Computed values

A (010) film of NbO₄Ti (about 10 Å thick ({110} on the underlying tetragonal axes), with S for the outermost O) was studied in DFT-LDA, where its work function equals 5.3 eV. A substitutional bromine impurity at the selenium site (site 4 of 5) in S₃Se₅Sn₂Zr₂ in P1, no. 1 (1 in 10) was studied in DFT-LDA (remark: doubtful: it includes the strain energy of another functional's geometry), where its energy of substitution equals -0.7 eV. A substitutional phosphorus impurity at the tellurium site in Se₃TeW₂ in P3m1, no. 156 (25% P) was studied in PBE+D3(BJ) (remark: doubtful: the moment doesn't fit the electron count, so bands are partly filled on this k-mesh), where its total spin magnetic moment of the cell equals 0.685 Bohr magnetons and its highest spin magnetic moment among all atomic sites equals 0.076 Bohr magnetons. A (1 1 0) slab of Fe₂PdPt in Pmmm, no. 47 (8.7 Å film) was studied in DFT (PBEsol), where its density of states within about 0.2 eV of the Fermi energy equals 0.903 states/eV per atom, its electron spin polarization in an energy window around E_F equals -58.46 % and its highest spin magnetic moment among all atomic sites equals 3.071 Bohr magnetons. The (10-10) surface of w-BN in P63mc (13.3 Å film) was studied in DFT (PBE), where its calculated energy band gap equals 3.9 eV. As measured, bulk BN (h-BN, P63/mmc) has a band gap of 5.9 eV (approximate). Within PBEsol+D3(BJ), a (112̄0) slab of Al₂CaGe₂ in P3̄m1, no. 164 (4.2 Å film) is found to have a VBM depth below vacuum of 4.4 eV. Within PET-OMat-S (machine-learned potential), CdHgMgTe₄Zn in I4̄, no. 82 is found to have a G_VRH of 14.77 GPa, a Hill-averaged Young's modulus of 38.93 GPa, an elastic tensor component C11 of 47.13 GPa, an elastic tensor component C12 of 29.58 GPa, an elastic tensor component C13 of 29.87 GPa and an elastic tensor component C33 of 48.01 GPa. HfSiTa in Ima2, no. 46 was studied in DFT (PBEsol), where its volume equals 17 Å^3/atom. Within r2SCAN+D3(BJ), the neutral silicon vacancy (site 3 of 4) in C₃Ge₂Si₄Sn in Cm, no. 8 (30-atom cell) is found to have a density of states within about 0.4 eV of the Fermi energy of 0.248 states/eV per atom. A substitutional sulfur impurity at the nitrogen site (site 1 of 3) in CHf₆N₅ in P3̄m1, no. 164 (1 in 15) was studied in DFT (PBE) (remark: doubtful), where its energy of substitution equals 2.3 eV. A (112̄0) slab of MgO₂Zn in R3m, no. 160 (8.1 Å film) was studied in HSE06 hybrid DFT, where its VBM depth below vacuum equals 6.6 eV. A neutral Na interstitial in Na6MgO4 in P63mc (44-atom cell) was studied in DFT-LDA, where its calculated width of the largest electronic gap close to E_F equals 1.770 eV and its calculated electronic gap between occupied and empty levels equals 0.000 eV. The neutral potassium vacancy in AsKMg in P4/nmm, no. 129 (24-atom cell) was studied in DFT (PBE) (remark: doubtful), where its total spin magnetic moment of the cell equals 0.492 Bohr magnetons and its highest spin magnetic moment among all atomic sites equals 0.035 Bohr magnetons. Within DFT-LDA, B₄ReRu in P6̄m2, no. 187 is found to have a density of states within about 0.4 eV of the Fermi energy of 0.202 states/eV per atom. A (0 1 0) slab of monoclinic Cu₂S₃Sn (17.1 Å film) was studied in DFT (PBEsol), where its E_vac − E_CBM equals 4.9 eV. Mo₄Nb₃ in C2/m, no. 12 was studied in DFT (PBEsol), where its minimum atomic pair distance r_min equals 2.705 Å.